DFT results

HSE06 hybrid DFT predicts that P substituting for C (site 2 of 4) in Zr6NbMoC8 [C2/m] (1 in 24) (remark: doubtful: the cells may differ in a second way, such as a distortion that only some of them made, so their differences needn't come from the stated change) has a density of states N(E) averaged over approximately E_F ± 0.4 eV of 0.149 states/eV per atom.
DFT (PBEsol) gives famatinite-type Cu3SbSe4 a density of states N(E) averaged over approximately E_F ± 0.4 eV of 0.388 states/eV per atom.
HISS gives a selenium dopant on a sulfur site (Se_S) (site 1 of 4) in S2 Sn1 Te2 W1 [P1, triclinic] (1 in 8) a density of states N(E) averaged over approximately E_F ± 0.4 eV of 0.172 states/eV per atom.
r2SCAN meta-GGA gives a neutral missing palladium atom (v_Pd) in Co4 Pd1 Zr1 [F-43m, cubic] (24-atom cell) a density of states N(E) averaged over approximately E_F ± 0.4 eV of 0.904 states/eV per atom, a spin polarization near the Fermi level of -60.94 %, a total magnetization of the cell of 24.14 μB and a max. atomic spin moment m_s of 1.828 μB.
r2SCAN+SOC predicts that a neutral missing titanium atom (v_Ti) in Pd4 Ti3 [R-3, rhombohedral] (28-atom cell) has a density of states N(E) averaged over approximately E_F ± 0.4 eV of 0.966 states/eV per atom.
HISS+SOC gives Nb substituting for Pd in TiPdGe [P-62m] (16.7% Nb) (remark: doubtful: this method may have relaxed the cell to another structure than the given one) a density of states N(E) averaged over approximately E_F ± 0.4 eV of 0.367 states/eV per atom.
DFT (PBEsol) gives Al1 Cu1 Ir1 Zr1 [F-43m, cubic] a density of states N(E) averaged over approximately E_F ± 0.4 eV of 0.612 states/eV per atom.
r2SCAN meta-GGA predicts that a neutral missing gallium atom (v_Ga) in Ga1 Ge1 La1 Zn2 [P4/nmm, tetragonal] (40-atom cell) has a density of states N(E) averaged over approximately E_F ± 0.4 eV of 0.245 states/eV per atom.